Computed values

β-Ga2O3 (C2/m, no. 12), P dopant on an O site, 3-coordinate O site, mean O–Ga bond length 1.91 Å, spin-only moments 1 μB (charge 0) and 0 μB (charge -1)
functional: DD-r2SCAN
remark: one charge is never the lowest (negative U); such values missed their lab check
emission bandwidth at 0 K for electron capture by a center of charge 0: 0.50 eV

interstitial C near the interface of Al2O3 on 4H-SiC(0001), 1.7 Å into the amorphous Al2O3 from interface 2, the C face, (000-1), of 4H-SiC against Al2O3, bonded to 1 Al + 2 O at charge 0, bonded to 2 Al + 1 O at charge -4
functional: HSE06 hybrid DFT
remark: one site in one model; one charge is only metastable; the glass itself may hold the carrier; includes a wider rearrangement of the stack; involves a charge that breaks a bond of the interface's own; the defect moves or rebonds away from this site; not converged with the cell's size; this method missed its lab check; includes rebonding
vertical -3 → -2 trap level referenced to the VBM of 4H-SiC: 0.50 eV
E(q = -2, geometry of q = -3) − E(q = -2, relaxed geometry): 2.71 eV
offset ΔQ of the potential energy minima in the configuration coordinate diagram, -2/-3: 16.8 amu^½ Å

F_O in amorphous In-Ga-Zn-O (In:Ga:Zn = 1:2:1), E_F = E_C, μ = ½E(F2) and ½E(O2), site with original d(O–Ga) = 1.84 Å, d(O–Zn) = 1.92 Å, d(O–In) = 2.10 Å
functional: r2SCAN meta-GGA
remark: a learned potential made the glass; not checked against measurements; one site in one model; includes a lasting rearrangement of the glass
formation energy in charge state +1: -0.97 eV

bare (0001) β-Si3N4, C atom (bonded to 3 H and N; C-N 1.49 Å; one of 7 alike) of intact adsorbed Sn(NMe2)4, surface coverage 0.67 nm⁻²
functional: PBEsol ΔSCF on r2SCAN+rVV10 geometries
remark: its lab check passed, but had no case like this; the surface is metastable, as it has a lower form
C 1s binding energy (referenced to the vacuum level of the adsorbate-free surface, calibrated to one measured line): 291.47 eV

the aqueous oxidation of the Si-H bond of Si-H on the dimer of a nine-atom cage cut from Si(100) and capped with H (a cluster model of silicon) by ClO⁻, 3 further explicit waters, etchant at 1 mol/L, multistep oxidation
functional: r2SCAN-D4/SMD//B3LYP-D4
remark: this method missed its lab check
ΔG_RC relative to isolated reactants (T = 25 °C): 29.0 kJ/mol
relative Gibbs energy of TS1 (Si-O formation, 25 °C, separated reactants taken as zero): 45.6 kJ/mol
Gibbs energy of the addition intermediate at 25 °C measured from the isolated reactants: 36.5 kJ/mol
ΔG‡_TS2 vs. infinitely separated reactants, H-O formation with Si-H and O-Cl scission, 25 °C: 41.2 kJ/mol
relative Gibbs energy of the post-reaction complex (25 °C, separated reactants as zero): -360.2 kJ/mol

bixbyite Y2O3(111) fluorinated to 3.1 bridge-bonded F atoms nm⁻², C atom (in C5H7O2; bonded to 3 H and C; one of 2 alike) of reacted acetylacetone (enol) (split into C5H7O2 (on Y) and H (on O)), surface coverage 0.52 nm⁻²
functional: r2SCAN ΔSCF on r2SCAN+rVV10 geometries
remark: not checked against measurements; other products may be lower
C 1s chemical shift relative to C bonded to 3 H and C in gas-phase Hacac, mean of 2 such atoms: -1.01 eV
initial-state part of the C 1s shift (relative to C bonded to 3 H and C in gaseous Hacac, a mean over 2 such atoms): -0.08 eV
final-state (screening) part of the C 1s shift (relative to C bonded to 3 H and C in gaseous Hacac, a mean over 2 such atoms): -0.93 eV

W(CH3)3Cl3 + Al(CH3)3 → W(CH3)4Cl2 + Al(CH3)2Cl (gas-phase ligand exchange)
functional: ωB97M-V//ωB97X-D3(BJ)
remark: not checked against measurements
Δ‡H at 298 K (singlet PES, referenced to separated reactants): -35.8 kJ/mol

Mo(PF3)2 on Si-terminated Mo5Si3(110)
functional: RPBE//rev-vdW-DF2
remark: the same calculation in rev-vdW-DF2 missed its lab check
ΔE_form (ref. Mo(s), HF(g), PH3(g), H2(g)): -2.64 eV

clean NiSi(010) (Pnma setting, b the shortest axis), C atom (bonded to H and 2 C, and to Si of the surface; one of 2 alike) of intact adsorbed CoCp(CO)2, surface coverage 0.89 nm⁻²
functional: r2SCAN ΔSCF on r2SCAN+rVV10 geometries
remark: not checked against measurements; the thin slab distorts; the surface is metastable, as it has a lower form; partly dissociated, with a bond stretched by over 18%
core-level C 1s binding-energy shift (relative to C bonded to H, 2 C and Co in gaseous CoCp(CO)2, after adding the adsorbate-free surface's work function): -2.39 eV
initial-state part of the C 1s shift (relative to C bonded to H, 2 C and Co in gaseous CoCp(CO)2, after adding the adsorbate-free surface's work function): -0.06 eV
final-state (screening) part of the C 1s shift (relative to C bonded to H, 2 C and Co in gaseous CoCp(CO)2, after adding the adsorbate-free surface's work function): -2.33 eV

Ge(111), with one H on each top Ge atom, etch step (*Ge)Si(OH)3 + H2O(g) → *GeH + Si(OH)4(g) (H2O breaking the last Si-Ge back bond), 1.25 nm² cell
functional: HSE06-D3(BJ)//r2SCAN+rVV10
remark: r2SCAN+rVV10 missed its lab check on barriers
E_act (adsorbed reactants → TS): 1.23 eV
E_TS (relative to separated reactants): 0.75 eV
backward activation energy E_a,b (adsorbed products as reference): 1.50 eV

PtSSe/HfS2 heterobilayer (PtSSe on top, ordered Se-Pt-S from the bottom) at the midpoint between the AbC AbC and AbC BcA stackings, stacking written from the bottom layer up, anion sites capitalized, lattice mismatch fully accommodated by strain
functional: rev-vdW-DF2
remark: not checked against measurements; sensitive to the choice of valence shells
relative stacking energy (AbC AbC taken as zero): 24.39 meV per unit cell
van der Waals gap (distance between facing atomic planes): 3.137 Å

monoclinic ZrO2 (P21/c), Ga on Zr's site next to a vacancy of O, charge +2, spin 1/2, on the O site with 3 Zr at a mean 2.09 Å, about C1 symmetry, nucleus: Zr with 7 O at 2.04 to 2.28 Å, 4.7 Å from the atom with the most spin
functional: HSE06 hybrid DFT
remark: the isotropic part is numerically unsure by about 3 MHz; the isotropic part lacks core polarization
a_iso(⁹¹Zr): -3.01 MHz

wurtzite ZnO, Cr dopant on a Zn site, charge +1, spin 3/2, about Cs symmetry, nucleus: Zn with 4 O at 1.95 to 2.05 Å, 3.21 Å from the atom with the most spin
functional: PBEsol on HSE06 geometries
remark: the isotropic part lacks core polarization
isotropic part of the zinc-67 hyperfine coupling: 3.12 MHz
⁶⁷Zn anisotropic hyperfine constant b (A∥ = a + 2b): 0.18 MHz

2 H added to a regular Si-Si bond near the interface of SiO2 on Si-strained Si0.75Ge0.25(001), z = 1.6 Å into Si0.75Ge0.25, with z = 0 at interface 1
functional: HISS
remark: one site in one model; one charge is only metastable; the defect moves or rebonds away from this site; its depth differs with its charge; the same calculation in HSE06 missed its lab check
ε(+2/+1) − E_VBM, Si0.75Ge0.25: -0.76 eV

HfO2 (Pca2_1, no. 29), Ti–H defect pair (Ti_{Hf}–H_{i}), charge 0, spin 1/2, about C1 symmetry, nucleus: Hf with 7 O at 2.04 to 2.23 Å, 3.32 Å from the atom with the most spin
functional: PBEsol on HSE06 geometries
remark: hardly checked against measurements for such a metal; the electron may be partly the host's own; the isotropic part lacks core polarization
Hf-177 isotropic HFCC: 8.64 MHz
axial part (A∥ − A_iso)/2 of the ¹⁷⁷Hf hyperfine tensor: -0.24 MHz

octafluorocyclobutane adsorbed on hydroxylated rutile SnO2(110), with 4.7 terminal OH and 4.7 bridging OH per nm², adsorbed as the whole molecule, 0.78 per square nanometre
functional: RPBE-D3//r2SCAN+rVV10
remark: not checked against measurements; depends on the slab's thickness
adsorption energy (negative if bound): -0.23 eV

AlN with 4.17% of anion sites occupied by As, in the layered hexagonal form held flat, unstrained Al48N46As2 supercell
functional: HSE06 on r2SCAN+rVV10 geometries
remark: not checked against measurements
VBM relative to wurtzite, aligned at the anions: 0.13 eV
LUMO level relative to the wurtzite phase's LUMO, aligned at the anions: -0.91 eV

polar orthorhombic (Pca21) ZrO2 with In on 6.25% of the cation sites and compensating vacancies on 1.56% of the O sites, (001) film at -2% biaxial strain, one quasi-random Zr30In2O63 cell, uniform polarization reversal through the tetragonal structure
functional: GGA-PBEsol
remark: not checked against measurements
barrier height for polarization switching: 28.9 meV per formula unit
energy of the polarization-reversed state with respect to the starting state, for a fixed dopant arrangement: -0.6 meV per formula unit
P_sp (half the switching charge along c): 56.0 μC cm⁻²

Si nitride Si-N bond cleavage by OH⁻ (SiF3-N(SiH3)2 cluster, aqueous phase), no additional explicit waters, 1 M etchant, associative pathway
functional: r2SCAN-D4/SMD//B3LYP-D4
remark: this method missed its lab check; with so few waters the separated reactants lie too high, so the etchant seems too reactive
ΔG_RC relative to isolated reactants (T = 25 °C): 13.7 kJ/mol
Gibbs energy of the addition intermediate at 25 °C measured from the isolated reactants: -138.8 kJ/mol
Gibbs free energy of TS2 (Si–N bond cleavage with H transfer) relative to the separated reactants at 25 °C: -51.9 kJ/mol
relative Gibbs energy of the post-reaction complex (25 °C, separated reactants as zero): -119.5 kJ/mol

hexagonal wurtzite AlN with 8.33% anion-site P doping, unstrained Al48P4N44 supercell
functional: HSE06 on r2SCAN+rVV10 geometries
remark: this method missed its lab check
theoretical band gap E_g (counting any defect levels): 4.62 eV

wurtzite Al0.86Sc0.14N(0001) capacitor with shorted WSi2(110) electrodes, 8 cation planes thick, ordered alloy with zigzag chains of the rarer cation, tetragonal WSi2 strained to fit the film, abrupt single-domain model, planes counted from the interface that the polarization points away from
functional: r2SCAN+rVV10
remark: not checked against measurements; the electrode is strained by up to 7.7%; an electrode reconstructed
plane-resolved DOS at E = E_F in cation plane no. 7: 0.0070 per eV per cation
plane-resolved DOS at E = E_F in cation plane no. 8: 0.024 per eV per cation

a single Ga adatom on monolayer 1T-SnS2
functional: transition-state theory on rev-vdW-DF2 with r2SCAN+rVV10's prefactor
remark: the same calculation in r2SCAN+rVV10 missed its lab check on barriers; only a scale, as the barrier is under 3 kT
Γ_hop per path in the easiest direction at 400 °C: 1.5e+11 s⁻¹

one Nb atom on free-standing monolayer 1H-WSe2 with two neighbouring empty Se columns
functional: RPBE on r2SCAN+rVV10 geometries
remark: not checked against measurements; leaving the opening costs more
out-of-plane migration barrier through the layer from the landing site: 1.41 eV

hexagonal La2O3, Al–Sr defect pair (Al_{La}–Sr_{La}), charge 0, spin 1/2, about C1 symmetry, nucleus: Al with 4 O at 1.79 to 1.81 Å, part of the defect, 3.36 Å from the atom with the most spin
functional: HSE06 hybrid DFT
remark: a lower, rearranged state exists; the isotropic part lacks core polarization
²⁷Al principal hyperfine constant A_ii (smallest in magnitude): -3.37 MHz
principal ²⁷Al hyperfine coupling of second-largest magnitude: -4.60 MHz
largest-magnitude principal component of A(²⁷Al): -5.13 MHz

α-cristobalite SiO2(101) slab with 4.9 single Si–OH groups per square nanometer of surface, reaction O-AlMe2* + iPrOH → O-AlMe(OiPr)* + CH4 (co-reactant's ligand exchange; following O-H* + AlMe3 → O-AlMe2* + CH4; the grafted Al is bonded to one O and one OH of the surface), cell area 1.63 nm²
functional: HSE06-D3(BJ)//r2SCAN+rVV10 with a ωB97M-V cluster correction
remark: not checked against measurements
reactant adsorption energy (negative if bound): -1.06 eV
reaction energy with reactants and products at infinite separation: -1.10 eV
E(adsorbed products before desorption) − E(separated reactants): -1.39 eV
E_des of the gas-phase product: 0.29 eV

Fe_Ga near the Al2O3/GaN(0001) interface, Al2O3/GaN interface 1, gallium-polar (0001) orientation of the GaN, 3.4 Å into the GaN
functional: HSE06 hybrid DFT
remark: one site in one model; shallow levels aren't counted
equilibrium trap charge state with the Fermi level at E_v of GaN: 0.00 e
thermodynamically stable charge state at E_F = E_CBM in GaN: -1 e

bare MgO(100), ligand transfer O* + SOBr2 → O-SOBr* + Br*, which hands Br to a top Mg atom (originally bonded to 5 O), 1.41 nm² cell
functional: rev-vdW-DF2//r2SCAN+rVV10
remark: not checked against measurements; the ligand ends on another atom
E(TS) − E(adsorbed state): 0.62 eV
E_TS relative to the separated reactants: -0.53 eV
reverse barrier (from the adsorbed state): 0.93 eV

p(2×2)-O on Ru(0001) at a quarter monolayer in hcp hollows, band of the skeletal bend at CH bonded to two C and Ru (mixed with the antisymmetric Ru-C stretch of CH bonded to two C and Ru; 4 modes per cell) at the reacting site after the step RuCp2 → Ru(C5H5)* + C5H5*, 1.0 nm² surface cell
functional: r2SCAN+rVV10
remark: such values missed their lab check in r2SCAN+rVV10; the product may have lower forms
intensity-weighted harmonic frequency ΣI_iω_i/ΣI_i: 599 cm⁻¹
harmonic freq. (deuterated, H → D): 525 cm⁻¹

ordered Hf0.5Zr0.5O2 (Pc, no. 7), La–La defect pair (La_{Hf}–La_{Zr}), ordered phase of the alloy, minimum-energy defect configuration at each q
functional: r2SCAN meta-GGA
remark: the pair may not be bound; its two charges lie on unlike sites or axes; not checked against measurements
trap level E_t − E_v (0/-2): 0.35 eV
dε(0/-2)/dP, referenced to the VBM: 1 meV/GPa
rate of change with pressure of E_C − E_T for the (0/-2) level: 12 meV/GPa

α-Al2O3 (R-3c), interstitial Co, charge -1, atom: Al with 4 O at 1.77 to 2.02 Å and 1 Co at 2.07 Å, 2.1 Å from the defect
functional: PBEsol ΔSCF on r2SCAN geometries
remark: such values missed their lab check, which had only other elements
Al 2p core-level shift relative to the perfect crystal: -1.72 eV

CdSe (F-43m, no. 216), pure shear stress on the (111) plane in the [11-2] direction
functional: r2SCAN meta-GGA
remark: not checked against measurements; another distortion may set in much earlier
engineering shear strain at peak shear stress: 45.5 %

α-quartz GeO2 (P3121), B on Ge's site, charge -1, C2 symmetry, local vibrational mode: the highest of 4, in a phonon gap
functional: PBEsol at r2SCAN's lattice
remark: its lab check passed, but had no case like this
ν_harm: 777 cm⁻¹